Computed values

With optB86b-vdW, we obtain for SbICl6 (space group C2/m) an interchain binding energy of 116 meV/Å and a single-chain energy per unit length above the bulk ground state of 172 meV/Å.
Calculations on Be2PdBr6 (space group C2/m) with optB86b-vdW yield an interchain binding energy of 134 meV/Å and a single-chain energy per unit length above the bulk ground state of 148 meV/Å.